Computed values

HISS+SOC predicts that orthorhombic CaAuIn2 in Cmcm (remark: doubtful) has a N(E) within ~0.2 eV of EF of 0.262 states/eV per atom.

DFT-LDA predicts that monoclinic ordered Ga0.4Al0.6As0.2Sb0.8 in Cm has a calculated electronic band gap of 0.33 eV.

DFT (PBEsol) gives the (0001) surface of Co2Se3 in R-3c (10.3 Å film) a N(E) within ~0.4 eV of EF of 0.785 states/eV per atom.

DFT (PBEsol) gives the hexagonal Ti3ZnN(10-10) surface in P6_3/mmc (9.8-Å-thick slab) a surface energy of 2.15 J/m2.

r2SCAN+SOC gives tetragonal SrCu2As2 in P4/nmm a N(E) within ~0.2 eV of EF of 0.344 states/eV per atom.

DFT (PBEsol) gives the rhombohedral HfTa2MoC3(11-20) surface in R3m (7.8-Å-thick slab) a work function of 3.93 eV.

DFT (r2SCAN) gives the (11-20) surface of Ni2In3 in P-3m1 (8.7 Å film) a work function of 4.42 eV.

optB86b-vdW predicts that the tetragonal Nb3In(110) surface in P4/mmm (12.0-Å-thick slab) (remark: doubtful: it includes the strain energy of another functional's geometry) has a surface energy of 2.05 J/m2.